Calculated properties

Task: estimate the DFT-PBEsol result for Ga$_{4}$BNP$_{4}$ [R3m].
Answer: calculated band gap 0.0 eV